Calculated properties

Compound & Symmetry & Case & Method & Remark & ΔE$_f$ [eV/atom] & experimental value \\
\hline
CdInAlS4 & - & sheet & PBE+D3(BJ) & - & -0.76 & - \\
La$_2$MnCoGe$_2$ & P$\bar{4}$m2, tetragonal & - & DFT-PBE & doubtful: it includes the strain energy of another functional's geometry & -0.51 & - \\
NiSn & P63/mmc & - & LAK & doubtful: it includes the strain energy of another functional's geometry & -0.03 & NiSn (phase not stated): formation enthalpy -62.7 kJ/mol (298 K) \\
Au$_3$CuSb$_4$ & P2/m, monoclinic & - & PBE+D3(BJ) & - & -0.01 & - \\